First-principles data

We ran r2SCAN on GeSiCSn in P3m1 ((0001)-plane biaxial strain: +2.4%) and found that its energy relative to the unstrained cell is 15.66 meV/atom and its mean in-plane stress, positive in tension is 5.351 GPa. We ran PET-MAD-S 1.6 (machine-learned potential) on HfNbSi2C4 in P3m1 (+0.75% uniaxial strain along [0001]) and found that its energy relative to the unstrained cell is 0.443 meV/atom and its uniaxial stress, positive in tension is 1.562 GPa. We ran SevenNet-0 (machine-learned potential) on AuAg₂In₃ in Amm2 (-1% uniaxial strain parallel to [100]) and found that its energy relative to the unstrained cell is 0.288 meV/atom and its uniaxial stress, positive in tension is -0.428 GPa. We ran PBE on PtSn₄ in Ccce (+3% uniaxial strain parallel to [001]) (remark: doubtful: the k-mesh, or the interpolation on it, may be too coarse) and found that its energy relative to the unstrained cell is 6.035 meV/atom and its uniaxial stress, positive in tension is 2.772 GPa. We ran PBEsol on CoNi2Si6 in P-3m1 (+2.4% uniaxial strain along [0001]) (remark: doubtful) and found that its energy relative to the unstrained cell is 5.985 meV/atom. We ran PET-OMAD-S (machine-learned potential) on NaAlTe₂ in I4/mcm ((001)-plane biaxial strain: -1.5%) and found that its energy relative to the unstrained cell is 1.389 meV/atom and its mean in-plane stress, positive in tension is -0.641 GPa. We ran PBEsol+D3 on CdS in P6₃/mmc ((11-20) biaxial strain, ε_∥ = +3%, ε_⊥ = 0) and found that its energy relative to the unstrained cell is 20.64 meV/atom and its mean in-plane stress, positive in tension is 5.167 GPa. When Ruddlesden-Popper Sr2SnO4 in I4/mmm (+2.4% biaxial strain in the (100) plane, other dimensions held) is calculated with PBEsol (remark: doubtful), the energy relative to the unstrained cell is 14.66 meV/atom. When rutile SnO2 in P42/mnm (+3.6% biaxial strain in the (001) plane) is calculated with BLYP, the energy relative to the unstrained cell is 20.89 meV/atom and the mean in-plane stress, positive in tension is 6.416 GPa. We ran PET-OMAD-S+D3(BJ) (machine-learned potential) on SiO2 in Fd-3m (+2% biaxial strain in the (110) plane) and found that its energy relative to the unstrained cell is 10.42 meV/atom and its mean in-plane stress, positive in tension is 4.877 GPa. When Ta₂O₅ in Pmm2 ((001)-plane biaxial strain: +1.2%) is calculated with PET-OMat-S+D3(BJ) (machine-learned potential) (remark: doubtful), the energy relative to the unstrained cell is 4.110 meV/atom and the mean in-plane stress, positive in tension is 4.396 GPa. We ran PBE+D3(BJ) on TaNbSSe3 in P3m1 (+1.5% biaxial strain in the (0001) plane) and found that its energy relative to the unstrained cell is 5.723 meV/atom and its mean in-plane stress, positive in tension is 3.150 GPa. When rhombohedral BiFeO₃ ((0001)-plane biaxial strain: -4.5%) is calculated with PET-OMat-S (machine-learned potential) (remark: not the ground state), the energy relative to the unstrained cell is 50.40 meV/atom and the mean in-plane stress, positive in tension is -14.40 GPa. We ran EAM (force field) on NiAl₂ in P-3m1 (-0.8% uniaxial strain parallel to [0001]) and found that its energy relative to the unstrained cell is 0.564 meV/atom and its uniaxial stress, positive in tension is -1.702 GPa. When C40 TaSi₂ in P6₄22 ((11-20)-plane biaxial strain: -1.5%) is calculated with MACE-MPA-0 (machine-learned potential), the energy relative to the unstrained cell is 12.50 meV/atom and the mean in-plane stress, positive in tension is -9.543 GPa. When AlN (uniaxial strain ∥ [11-20]: +3.6%, transverse dimensions constant) is calculated with PBE, the energy relative to the unstrained cell is 15.04 meV/atom and the uniaxial stress, positive in tension is 12.39 GPa. We ran PET-OMAD-S (machine-learned potential) on V₄CP₂ in P-62m (-1.5% uniaxial strain parallel to [11-20]) and found that its energy relative to the unstrained cell is 2.263 meV/atom and its uniaxial stress, positive in tension is -4.253 GPa. When ordered InP₀.₂₅As₀.₅Sb₀.₂₅ in Amm2 (-0.8% uniaxial strain parallel to [010]) is calculated with MACE-MPA-0 (machine-learned potential), the energy relative to the unstrained cell is 0.319 meV/atom and the uniaxial stress, positive in tension is -0.423 GPa. We ran rigid-ion Morse (force field) on cubic SrTiO₃ in Pm-3m ((001)-plane biaxial strain: -4.5%) and found that its energy relative to the unstrained cell is 45.87 meV/atom and its mean in-plane stress, positive in tension is -14.63 GPa. When ordered Sn₀.₀₆₂₅Ge₀.₀₆₂₅Si₀.₈₇₅ in P-42m (-3% uniaxial strain parallel to [100]) is calculated with PET-MAD-S 1.6 (machine-learned potential), the energy relative to the unstrained cell is 5.508 meV/atom and the uniaxial stress, positive in tension is -2.752 GPa. We ran LDA on ordered Cd₀.₅Zn₀.₅S₀.₅Se₀.₅ in P3m1 ((0001)-plane biaxial strain: -0.5%) and found that its energy relative to the unstrained cell is 0.510 meV/atom and its mean in-plane stress, positive in tension is -0.606 GPa. When In₂Al₂N₃As in Cm (+2.4% uniaxial strain parallel to [010]) is calculated with LDA, the energy relative to the unstrained cell is 4.230 meV/atom and the uniaxial stress, positive in tension is 3.683 GPa. We ran PET-OMat-S+D3(BJ) (machine-learned potential) on ordered Hf₀.₇₅Zr₀.₂₅O₂ in Pmm2 ((010) biaxial strain, ε_∥ = +3%, ε_⊥ = 0) and found that its energy relative to the unstrained cell is 22.09 meV/atom and its mean in-plane stress, positive in tension is 9.652 GPa. When ordered Sc₀.₅Al₀.₅N in P4/mmm ((100)-plane biaxial strain: -1.5%) is calculated with PET-MAD-S 1.6+D3(BJ) (machine-learned potential), the energy relative to the unstrained cell is 8.006 meV/atom and the mean in-plane stress, positive in tension is -8.896 GPa.